## bare W(110), surface W atom (bonded to 10 W, and to Cl and Al of the adsorbate; 0.1 Å above the adsorbate-free surface's top heavy atom) beside the adsorbed product of the step AlCl3 → AlCl2* + Cl*, coverage 0.88 per nm²
r2SCAN+rVV10 results
remark: the product may have lower forms
shortest bond length W-W: 2.74 Å
longest bond length W-W: 3.21 Å
bond length W-Cl (to the adsorbate): 2.55 Å
bond length W-Al (to the adsorbate): 2.88 Å